{"compound": "non-crystalline In–Ga–Zn oxide with [In]:[Ga]:[Zn] = 10:1:1", "system": "O atom (bonded to 4 In; 2.58 Å from the defect) at interstitial H (charge +1; as a hydroxyl; nearest metals In at 2.7 Å, In at 2.7 Å, In at 2.7 Å, In at 3.2 Å and In at 3.2 Å)", "method": "r2SCAN meta-GGA", "remark": "not checked against measurements; a learned potential made the glass; the structure isn't a minimum in HSE06; without the cell's charged background, about 0.2 eV higher per unit of positive charge; with the core hole its sign may differ", "initial-state oxygen 1s core-electron binding energy minus its mean value in the film without defects [eV]": -0.09, "change in the atom's initial-state O 1s binding energy on introducing the defect [eV]": 0.12}
{"compound": "ordered In0.125Al0.875N", "space_group": "Cm", "system": "Pd substituting for In (PdIn), ordered alloy, elemental reference states for all atomic chemical potentials", "method": "HSE06 hybrid DFT", "remark": "a hybrid suits this metal reservoir poorly; not checked against measurements", "E_form at the VBM (q = -2) [eV]": 9.46, "E_form at the VBM (q = -3) [eV]": 13.79}
{"compound": "clean β-Si3N4(0001) surface", "system": "C atom (bonded to 2 H and 2 C; C-C 1.49 to 1.53 Å) of intact adsorbed Ru(EtCp)2, coverage 0.67 × 10¹⁴ cm⁻²", "method": "HSE06 ΔSCF on r2SCAN+rVV10 geometries", "remark": "not checked against measurements; the surface is metastable, as it has a lower form; partly dissociated, with a bond stretched by over 18%", "core-level C 1s binding-energy shift (relative to C bonded to 2 H and 2 C in gaseous Ru(EtCp)2) [eV]": 0.37}
{"compound": "one N2 molecule on free-standing monolayer h-BN with a divacancy", "system": "chemisorbed", "method": "HSE06-D3(BJ) on r2SCAN+rVV10 geometries", "remark": "bonds of the sheet break open; one such state, which may not be the lowest", "calculated Eg at Γ (70-atom periodic sheet) [eV]": 4.47}
{"compound": "amorphous In-Zn-O with In:Zn = 1:3", "system": "O atom (bonded to 1 In and 3 Zn; to 1 In and 2 Zn without the defect; 2.41 Å from the defect) at interstitial H (charge -1; as H on metal; nearest metals Zn at 1.7 Å, In at 1.9 Å, Zn at 2.2 Å, In at 2.5 Å and Zn at 2.9 Å)", "method": "r2SCAN meta-GGA", "remark": "not checked against measurements; a learned potential made the glass; usually not the lowest form at this charge; without the cell's charged background, about 0.2 eV higher per unit of positive charge; with the core hole its sign may differ", "initial-state oxygen 1s core-electron binding energy minus its mean value in the film without defects [eV]": -0.51, "change in the atom's initial-state O 1s binding energy on introducing the defect [eV]": -0.35}
{"compound": "Tc-substituted 2H-WS2 (P63/mmc, 4.17% of W replaced, N_Tc = 7.7×10²⁰ cm⁻³)", "system": "bulk, neutral dopants in a periodic supercell, pristine r2SCAN+rVV10 lattice constants, C2v site symmetry, SOC neglected", "method": "r2SCAN on r2SCAN+rVV10 geometries", "remark": "not checked against measurements; another form is close in energy, and other methods may prefer it", "band centre of the majority-spin Tc d states in the conduction band above the VBM [eV]": 1.58, "E_min(Tc d, majority spin, CB) − E_VBM [eV]": 1.20, "E_top − E_VBM of the majority-spin Tc d resonance in the conduction band [eV]": 2.14, "occupancy of the Tc d level in the conduction band, majority spin [%]": 0.0, "Tc contribution to the Tc d level in the conduction band, majority-spin channel [%]": 33}
{"compound": "diamond (C)", "system": "substitutional Cd impurity (CdC), charge -2, atom: C with 3 C at 1.48 Å and 1 Cd at 1.92 Å, 1.9 Å from the defect", "method": "PBEsol ΔSCF on r2SCAN geometries", "remark": "such values missed their lab check; one k-point can split like atoms by about 0.3 eV", "C 1s core-level shift (CLS) referenced to the ideal bulk crystal [eV]": -4.19}
{"compound": "pristine (110) face of NiAl", "system": "ordered monolayer of the carboxylic acid C11H5F17O2 (R-COOH → RCOO* + ½ H2, R = 1H,1H,2H,2H-perfluorodecyl), 2.47 molecules per square nanometre, with 2 in the computational cell", "method": "optB88-vdW on rev-vdW-DF2 geometries", "remark": "not checked against measurements; noisy by about 0.05 eV", "substrate work function before coating [eV]": 4.87}
{"compound": "Ge(100)-(2×1), with one Cl on each dimer atom", "system": "recoil ejection of Cl from the surface, kick 25° from the outward normal at a random open azimuth to the Cl atom, which has 1 Cl-Ge bond to the surface and is outermost, 1.28 nm² cell at 0 K", "method": "r2SCAN molecular dynamics", "remark": "this method missed its lab check on differences between elements' cohesive energies", "minimum recoil kinetic energy needed to escape the surface [eV]": 4.47, "threshold recoil energy divided by the unrelaxed removal energy": 1.27}
{"compound": "non-crystalline In–Ga–Zn oxide with [In]:[Ga]:[Zn] = 1:4:1", "system": "O atom (bonded to 2 Ga and 1 Zn; 2.98 Å from the defect) (the lower in coupling of 2 such) at an O vacancy holding one H (charge +1; as H on metal; the missing O was bonded to 2 Ga and 1 Zn; nearest metals Ga at 1.9 Å, Ga at 1.9 Å, Zn at 2.3 Å, Zn at 3.6 Å and Zn at 3.7 Å)", "method": "LAK on r2SCAN geometries", "remark": "such values missed their lab check; a learned potential made the glass", "¹⁷O quadrupole coupling constant (C_Q) [MHz]": 4.32}
{"compound": "bare W(110)", "system": "Co atom (in C11H10Co2O5; bonded to 5 C and Co, and to W of the surface) of the adsorbed product of the step CCTBA → CO* + C11H10Co2O5* (CCTBA dissociates at its Co-C bond), coverage 0.88 per nm²", "method": "r2SCAN+rVV10", "remark": "the product may have lower forms", "shortest Co–C bond length [Å]": 1.75, "distance from Co to its farthest bonded C neighbor [Å]": 2.24, "cobalt–cobalt bond length [Å]": 2.52, "Co(adsorbate)-W(surface) bond distance [Å]": 2.69, "height h above the top non-H atom of the adsorbate-free slab [Å]": 2.3}
{"compound": "adsorbed Hf(CH2)(CH3) on the silicon-terminated (210) surface of HfSi (indexed with b < c < a)", "method": "RPBE//rev-vdW-DF2", "remark": "the same calculation in rev-vdW-DF2 missed its lab check", "formation energy with Hf(s), CH4(g) and H2(g) as reference states [eV]": 1.99}